Within HSE06 on r2SCAN+rVV10 geometries, a Pca2_1 ZrO$_{2}$ (110) slab in vacuum (8 cation layers) (polar axis along c, each face with 1 × (2 N substituted for 3 O) per 37 Å² surface cell) (remark: not checked against measurements; the k-mesh can miss a band edge) is found to have a χ (bulk CBM, two-surface average) of 1.08 eV. Within HSE06 on r2SCAN geometries, an In atom (neighbours O at 2.04, 2.07, 2.09 and 2.14 Å; nearest metal Zn at 3.29 Å; 2.37 Å from the defect) at an O vacancy (charge +1; the missing O was bonded to 2 In, 1 Ga and 1 Zn; nearest metals In at 2.1 Å, Zn at 2.2 Å, In at 2.4 Å, Ga at 3.0 Å and Zn at 3.1 Å) in amorphous In-Ga-Zn oxide (In:Ga:Zn = 1:3:2) (remark: a learned potential made the glass; this form is never the stable one in HSE06) is found to have a s-orbital spin population in the atom's PAW sphere of 0.005 electrons, an on-site p spin magnetisation within the PAW radius of 0.004 electrons and a d contribution to the atomic spin moment inside the PAW sphere of 0.003 electrons. Within optB88-vdW//r2SCAN+rVV10, isopropoxodimethylaluminium adsorbed on a full inhibitor layer of bis(dimethylamino)dimethylsilane (bound by SiMe2(NMe2)2 + H* → SiC4H12N* + C2H7N; 2.1 per nm²), less one molecule per cell, on a-SiO$_{2}$ (4.1 OH/nm²) (surface cell area 1.45 nm²) (remark: not checked against measurements; one patch of a glass that a learned potential made; the reference layer relaxed to a lower form; the slab has a lower form) is found to have an adsorption energy for molecular (undissociated) adsorption, negative if favorable of -1.69 eV. the aqueous cleavage of the In-Sb bond of InCl2(H2O)-SbH2 (a cluster model of InSb) by acid hydrolysis with H3O⁺ (3 further explicit waters, etchant at 1 mol/L, hydrolysis) was studied in PBE0-D3(BJ)/SMD//B3LYP-D4 (remark: this method missed its lab check; includes the metal's uptake of water; the metal may hold too few waters), where its reactant-complex free energy at 25 °C, referenced to the free reactants equals 22.3 kJ/mol, its Gibbs energy of the first transition state relative to the separated reactants (2 H transfers, 25 °C) equals 98.8 kJ/mol, its free energy of the intermediate with respect to the isolated reactants at 25 °C (bond unbroken, no new group on the metal center except water) equals 61.6 kJ/mol and its G$_{rel}$ of the product complex (25 °C, reference: infinitely separated reactants) equals 58.8 kJ/mol. Within DFT-HSE06, amorphous indium zinc oxide (In:Zn = 2:1 in atomic ratio) with interstitial hydrogen (mean of 9 sites, each with 2 In nearest neighbours) (remark: a learned potential made the glass; not checked against measurements; in r2SCAN it would probably ionise first at some sites; a larger cell would probably lower r2SCAN's barrier at some sites) is found to have a lowest E$_{m}$ for one H jump from metal to metal, charge -1 of 0.98 eV. Within DFT-PBEsol, interstitial C at the Σ5 (310)[001] symmetric tilt grain boundary in CsCl-type RhAl (one solute atom per 0.84 nm²) (remark: not checked against measurements) is found to have an E$_{seg}$ at the most stable site, relative to a bulk RhAl interstitial site (negative = bound) of -2.86 eV. Within ωB97M-V/C-PCM//B3LYP-D4, the wet-etch step in which aqueous HF$_{2}$⁻ breaks the Ge-H bond of SiGe (modeled as the cluster GeH$_{2}$(SiH$_{3}$)-H) (microsolvated by 3 additional H2O, c(etchant) = 1 mol/L, direct path without an adduct) (remark: this method missed its lab check) is found to have a reactant-complex free energy at 25 °C, referenced to the free reactants of 38.9 kJ/mol, an activation free energy ΔG‡ for Ge–H scission with Ge–F bond formation and H transfer at 25 °C (referenced to infinitely separated reactants) of 133.1 kJ/mol and a G$_{rel}$ of the product complex (25 °C, reference: infinitely separated reactants) of 17.5 kJ/mol. MoCl5 adsorbed on a full inhibitor layer of 1,3-dimethylimidazol-2-ylidene (bound by IMe → C5H7N2* + ½ H2; 2.6 per nm²), less one molecule per cell, on bare Mo(110) (1.54 nm² cell, gas at 10 Pa) was studied in transition-state theory on rev-vdW-DF2//r2SCAN+rVV10 (remark: not checked against measurements; with estimated vibrations), where its log10 of the equilibrium fractional coverage by the intact molecule at 400 °C, ignoring reactions equals 0.0.